DFT results

| Crystal | Space group | System | Functional | Remark | Total magnetic moment per cell [μB] | Highest spin magnetic moment among all atomic sites [μB] |
|---|---|---|---|---|---|---|
| HfNBr | - | neutral Hf vacancy in a sheet, 24-atom cell | DFT-PBEsol | doubtful: the moment doesn't fit the electron count, so bands are partly filled on this k-mesh | 2.488 | 0.325 |
| Ge3Si3N8 | P-6 | carbon substitutional on nitrogen (C_N) (next to 3 Si), with 6.25% carbon | DFT-PBE | - | 1 | 0.384 |
| BiSbTe3 | - | Sn substituting for Sb in a sheet, 1 in 4 | PBE+rVV10L | doubtful: the moment doesn't fit the electron count, so bands are partly filled on this k-mesh | 0.648 | 0.094 |
| Zn5MgO6 | P3m1 | silver substitutional on zinc (Ag_Zn) (site 2 of 5), 1/15 substitution | DFT (LDA) | doubtful | 0.335 | 0.103 |